compound	symmetry	case	functional	remark	result
BaSrTi₂O₆	R3m, no. 160	(0001) biaxial strain, ε = +1%	PBEsol+SOC	-	E_strained − E_unstrained 2.571 meV per atom; direction-averaged in-plane stress σ_ip (positive for tension) 3.298 GPa
In₅Al₃P₇As	Cm, no. 8	(001) biaxial strain, ε = +3%	PET-OMAD-S (machine-learned potential)	-	E_strained − E_unstrained 11.84 meV per atom; direction-averaged in-plane stress σ_ip (positive for tension) 2.571 GPa
rock-salt InN	Fm-3m	+0.8% biaxial strain in the (001) plane	RPBE	-	E_strained − E_unstrained 1.358 meV per atom; direction-averaged in-plane stress σ_ip (positive for tension) 1.758 GPa
Cd₂HgS₂Se	P3m1, no. 156	(0001) biaxial strain, ε = -0.8%	DFT (PBE)	-	E_strained − E_unstrained 1.066 meV per atom; direction-averaged in-plane stress σ_ip (positive for tension) -0.696 GPa
α-CsPbCl₃	-	(111) plane strained biaxially by +1.6%, remaining dimensions unchanged	DFT (PBEsol)	-	E_strained − E_unstrained 2.544 meV per atom; direction-averaged in-plane stress σ_ip (positive for tension) 0.794 GPa
SnGe₁₃	Cm, no. 8	(010) biaxial strain, ε = -1%	DFT (PBE)	-	E_strained − E_unstrained 2.149 meV per atom; direction-averaged in-plane stress σ_ip (positive for tension) -1.349 GPa
Rb3TiF7	P4/mbm	-0.5% biaxial strain in the (001) plane	SevenNet-l3i5 (machine-learned potential)	-	E_strained − E_unstrained 0.091 meV per atom; direction-averaged in-plane stress σ_ip (positive for tension) -0.157 GPa
SnGe₂SiO₈	C2/m, no. 12	+1% strain applied along the [001] axis	MACE-MPA-0 (machine-learned potential)	-	E_strained − E_unstrained 0.637 meV per atom; σ (uniaxial, tension positive) 2.061 GPa
ZrO2	P42/nmc	+1.2% biaxial strain in the (001) plane	optB88-vdW	-	E_strained − E_unstrained 5.483 meV per atom; direction-averaged in-plane stress σ_ip (positive for tension) 6.256 GPa
4H-SiC	P63mc	+1.5% biaxial strain in the (0001) plane	CHGNet 0.3.0+D3(BJ) (machine-learned potential)	-	E_strained − E_unstrained 4.789 meV per atom; direction-averaged in-plane stress σ_ip (positive for tension) 4.931 GPa
ScPb2NbO6	Amm2	-4.5% biaxial strain in the (100) plane, other dimensions held	MACE-MPA-0 (machine-learned potential)	-	E_strained − E_unstrained 44.65 meV per atom; direction-averaged in-plane stress σ_ip (positive for tension) -12.91 GPa
FeSn₂	Fmmm, no. 69	+1% strain applied along the [001] axis	CHGNet 0.3.0 (machine-learned potential)	-	E_strained − E_unstrained 0.383 meV per atom; σ (uniaxial, tension positive) 0.608 GPa
InAlAsSb	P3m1, no. 156	(10-10) biaxial strain, ε = +1.5%	DFT-LDA	-	E_strained − E_unstrained 4.222 meV per atom; direction-averaged in-plane stress σ_ip (positive for tension) 1.617 GPa
TiMoAl₆	P4/mmm, no. 123	(001) plane strained biaxially by -3.6%, remaining dimensions unchanged	EAM (force field)	doubtful: it relaxed to a cell whose proportions differ from the given one's by over 8%	E_strained − E_unstrained 22.90 meV per atom; direction-averaged in-plane stress σ_ip (positive for tension) -7.606 GPa
SnSiGe2	I-42d	-3% biaxial strain in the (001) plane	BLYP	-	E_strained − E_unstrained 15.34 meV per atom; direction-averaged in-plane stress σ_ip (positive for tension) -3.109 GPa
Li2TaNbO6	R-3	+1.6% biaxial strain in the (0001) plane	SevenNet-l3i5 (machine-learned potential)	-	E_strained − E_unstrained 3.883 meV per atom; direction-averaged in-plane stress σ_ip (positive for tension) 3.458 GPa
TiO₂	P6₂22, no. 180	(10-10) plane strained biaxially by +2%, remaining dimensions unchanged	DFT (PBE)	-	E_strained − E_unstrained 7.854 meV per atom; direction-averaged in-plane stress σ_ip (positive for tension) 3.300 GPa
Sn₂GeSiO₈	Cmm2, no. 35	(010) biaxial strain, ε = -1.2%	SevenNet-0 (machine-learned potential)	-	E_strained − E_unstrained 5.210 meV per atom; direction-averaged in-plane stress σ_ip (positive for tension) -6.717 GPa
LaYO3	P-3m1	+3.38% shear strain between [11-20] and [1-100]	DFT (PBE)	-	E_strained − E_unstrained 1.952 meV per atom; τ 1.217 GPa
InGaSb₂	P3m1, no. 156	(10-10) biaxial strain, ε = -1%	DFT (PBEsol)	-	E_strained − E_unstrained 1.961 meV per atom; direction-averaged in-plane stress σ_ip (positive for tension) -0.966 GPa
NbWAl10	P312	+3% biaxial strain in the (0001) plane	MACE-MPA-0 (machine-learned potential)	-	E_strained − E_unstrained 21.33 meV per atom; direction-averaged in-plane stress σ_ip (positive for tension) 6.835 GPa
RbKH₄N₂	Pm, no. 6	uniaxial [100] strain of +1.5%, laterally clamped	DFT (r2SCAN)	-	E_strained − E_unstrained 0.117 meV per atom; σ (uniaxial, tension positive) 0.485 GPa
ZrTi₃O₈	P2, no. 3	-1.6% strain applied along the [001] axis	DFT (PBEsol)	-	E_strained − E_unstrained 2.038 meV per atom; σ (uniaxial, tension positive) -3.810 GPa
CdZnSSe	R3m, no. 160	(0001) biaxial strain, ε = +0.5%	Stillinger-Weber (force field)	-	E_strained − E_unstrained 0.521 meV per atom; direction-averaged in-plane stress σ_ip (positive for tension) 0.695 GPa